First-principles data

| Compound | Symmetry | Case | Method | Remark | Result | experiment |
|---|---|---|---|---|---|---|
| In3GaAl2N6 | C2 | - | PBEsol | - | compression modulus 163 GPa | - |
| Ba₂Pd₄SbBi₃ | C222 | Pt on the Pd site (site 2 of 3), sublattice concentration 1/12 | AM05 | doubtful: it includes the strain energy of another functional's geometry | substitution energy E_sub 0.23 eV | - |
| Ni₇Pt₅ | C2/m | Pd on the Ni site (site 2 of 3), sublattice concentration 1/21 | HSEsol | - | electronic density of states near the Fermi level (within about 0.4 eV) 0.291 states/eV per atom; spin polarization near the Fermi level -20.61 %; total spin moment ms of the cell 25.38 Bohr magnetons; maximum site-projected spin moment 1.221 Bohr magnetons | - |
| Hf₃MgN₄ | Pm3̄m | neutral N vacancy (next to 6 Hf), 32-atom supercell, referenced to the pure elements | OFR2 | doubtful | formation energy 4.08 eV | - |
| Si4C | R-3m | (11-20) surface, 3.5 Å film | r2SCAN | - | specific surface energy 0.82 J/m² | - |
| Pd | Fm-3m | (311) surface, 3.5 Å film | HSE06 | doubtful: it includes the strain energy of another functional's geometry | specific surface energy 1.51 J/m² | Pd (fcc, Fm-3m): mean surface energy 2.1 J/m² |
| Cr₂FeS₄(001) surface | C2/m | film thickness 10.2 Å | PBEsol | - | specific surface energy 2.11 J/m² | - |
| Al₃Ni₂CoRu₂ | R3m | - | N12 | - | electronic density of states near the Fermi level (within about 0.4 eV) 0.799 states/eV per atom; spin polarization near the Fermi level -36.64 %; maximum site-projected spin moment 1.539 Bohr magnetons | - |
| NiCu₃AgCa | Cm | - | SevenNet-0 (machine-learned potential) | - | volume per atom 15.0 Å³ per atom | - |
| CdGeO3 perovskite | Pnma | (001) surface, 10.5 Å film | HSEsol+SOC | - | calculated minimum direct band gap 2.702 eV | - |
| half-Heusler NiMnSb | F-43m | (110) surface, 4.1 Å film | PBEsol | - | magnetization M 1.34 Bohr magnetons per atom | - |
| PdPtCo₃ | R3m | - | EAM (force field) | - | volume per atom 12.7 Å³ per atom | - |
| Ag3AuSn2S4Te2 | P1 | - | PBEsol | doubtful: the cell and its end members may not have kept one structure | enthalpy of mixing ΔH_mix from the Cmc21 end members Ag₂SnS₂Te and Au₂SnS₂Te 4.069 meV/atom | - |
| Al₈InSr₅ | R3̄m | - | r2SCAN+SOC | - | electronic density of states near the Fermi level (within about 0.4 eV) 0.416 states/eV per atom | - |
| Nb₂TaN₃ | Imm2 | W on the Nb site (site 2 of 2), sublattice concentration 1/8 | PBEsol | - | electronic density of states near the Fermi level (within about 0.4 eV) 0.107 states/eV per atom | - |
| ordered In₀.₇₅Al₀.₂₅As | Cm | Fe on the Al site (site 2 of 2), sublattice concentration 1/6 | r2SCAN | - | total spin moment ms of the cell 5 Bohr magnetons; maximum site-projected spin moment 3.666 Bohr magnetons | - |